Calculated properties

| Compound | Case | Functional | Remark | Result |
|---|---|---|---|---|
| N on O's site in amorphous InGaZnO4 of low density (5.24 g/cm³) | at an O site originally bonded to Ga at 1.80 Å, Ga at 1.87 Å, Zn at 1.95 Å | DD-PBE0 | a learned potential made the glass; not checked against measurements, and a related check on crystals missed; a single hole may be bound too weakly; one site in one model | transition level below conduction band (+1/0) 2.07 eV; transition level below conduction band (0/-1) 1.02 eV; transition level above valence band (+1/0) 1.54 eV; transition level above valence band (0/-1) 2.58 eV |
| O on N's site beside a vacancy of N in free-standing monolayer h-BN | - | HSE | the conduction band edge is a weakly bound state; such values missed their lab check | transition level below conduction band (+1/0) 4.58 eV; transition level below conduction band (0/-1) 1.22 eV |
| interstitial H in amorphous In-Ga-Zn oxide (In:Ga:Zn = 4:2:3) | mean over sites | DD-PBE0 | a learned potential made the glass; not checked against measurements | transition level below conduction band (+1/-1, counting only the hydride at -1) -0.66 eV |